r2SCAN meta-GGA predicts that the 24 Ga atoms in InGaZnO4 in a low-density amorphous state at 4.75 g/cm³ (undefected host, quenched structure no. 5) (remark: not checked against measurements; a learned potential made the glass) has a mean initial-state ΔEB(Ga 1s) for the 20 sites with Ga–O coordination number 4 (zero at the mean of all Ga sites) of 0.01 eV and a mean initial-state ΔEB(Ga 1s) for the 4 sites with Ga–O coordination number 5 (zero at the mean of all Ga sites) of -0.04 eV.